Computed values

We ran r2SCAN on CaF2-type cobalt disilicide (+0.5% uniaxial strain along [111]) and found that its density of states N(E) averaged over approximately E_F ± 0.2 eV is 0.320 states/eV per atom, its mean Fermi speed is 7.917 10⁵ m/s, its energy relative to the unstrained structure is 0.262 meV/atom and its uniaxial normal stress (compression negative) is 1.286 GPa. When Mo2P3F3 (Cmmm) is calculated with PBE, the density of states N(E) averaged over approximately E_F ± 0.2 eV is 0.404 states/eV per atom, the polycrystalline shear modulus in the Voigt-Reuss-Hill approximation is 40.30 GPa, the E_Hill is 105.9 GPa, the Poisson's ratio from the Hill-averaged bulk and shear moduli is 0.314, the polycrystalline P-wave velocity is 6.576 km/s and the polycrystalline shear wave velocity is 3.425 km/s. When Nb4CAs3 (Pmmm, no. 47) is calculated with PBEsol, the density of states N(E) averaged over approximately E_F ± 0.2 eV is 0.760 states/eV per atom. When TiSi (titanium monosilicide) (Cmmm, no. 65) (-3.6% uniaxial strain along [001], other dimensions held) is calculated with PBE, the density of states N(E) averaged over approximately E_F ± 0.2 eV is 0.602 states/eV per atom, the mean Fermi speed is 4.420 10⁵ m/s, the energy relative to the unstrained structure is 16.90 meV/atom and the uniaxial normal stress (compression negative) is -9.794 GPa. When 3R-niobium diselenide is calculated with optB88-vdW, the density of states N(E) averaged over approximately E_F ± 0.2 eV is 0.961 states/eV per atom and the mean Fermi speed is 2.240 10⁵ m/s. When Ag2AuI3 (P-3m1) is calculated with r2SCAN+D3(BJ)-ATM (remark: doubtful), the density of states N(E) averaged over approximately E_F ± 0.2 eV is 0.087 states/eV per atom. We ran LDA on NiCo3Si4 (R3, no. 146) (+1.2% uniaxial strain along [0001]) and found that its density of states N(E) averaged over approximately E_F ± 0.2 eV is 0.385 states/eV per atom, its energy relative to the unstrained structure is 1.429 meV/atom and its uniaxial normal stress (compression negative) is 3.779 GPa. We ran r2SCAN+rVV10 on Ta2Se5 (Cmmm, no. 65) and found that its density of states N(E) averaged over approximately E_F ± 0.2 eV is 0.569 states/eV per atom. When NiPt3Co2 (C2/m, no. 12) is calculated with PBEsol, the density of states N(E) averaged over approximately E_F ± 0.2 eV is 1.094 states/eV per atom, the spin polarisation near the Fermi level is -63.78 % and the largest local magnetic moment (spin contribution) is 1.865 Bohr magnetons. We ran PBE on SnSi2CGe2 (Imm2, no. 44) (+2.4% biaxial strain in the (001) plane, other dimensions held) and found that its density of states N(E) averaged over approximately E_F ± 0.2 eV is 0.217 states/eV per atom. When CsNi2Se2 (I4/mmm, no. 139) is calculated with LAK, the density of states N(E) averaged over approximately E_F ± 0.2 eV is 0.606 states/eV per atom, the spin polarisation near the Fermi level is -66.14 % and the largest local magnetic moment (spin contribution) is 1.080 Bohr magnetons. When Sn4Ni3 (C2/m, no. 12) is calculated with r2SCAN+SOC, the density of states N(E) averaged over approximately E_F ± 0.2 eV is 0.388 states/eV per atom. We ran PBE+D3(BJ) on Pb2CGe (P3m1) and found that its density of states N(E) averaged over approximately E_F ± 0.2 eV is 0.312 states/eV per atom. We ran PW91 on NiCoSi4 (R-3m, no. 166) (+3% biaxial strain in the (0001) plane) and found that its density of states N(E) averaged over approximately E_F ± 0.2 eV is 0.211 states/eV per atom. When MoVN2 (P-3m1, no. 164) is calculated with revTPSS, the density of states N(E) averaged over approximately E_F ± 0.2 eV is 0.485 states/eV per atom and the mean Fermi speed is 4.901 10⁵ m/s. When an isolated sheet of Sn3CuO4 (+6% uniaxial strain in its plane, at right angles to a shortest lattice vector) is calculated with revPBE, the density of states N(E) averaged over approximately E_F ± 0.2 eV is 0.222 states/eV per atom, the spin polarisation near the Fermi level is 6.37 % and the largest local magnetic moment (spin contribution) is 0.339 Bohr magnetons.